Computed values

[r2SCAN on HSE06 geometries] monoclinic HfO2 (space group P2_1/c, No. 14), complex formed by Nb incorporated on the Hf sublattice and Ca incorporated on the Hf sublattice (Nb_Hf–Ca_Hf), charge -2, spin 1/2, about C1 symmetry, nucleus: O with 3 Hf at 2.08 to 2.28 Å and 1 Nb at 2.27 Å, 2.27 Å from the atom with the most spin (remark: the sign means little, as η is near 1): electric quadrupole interaction constant eQV_zz/h of O-17 = -1.00 MHz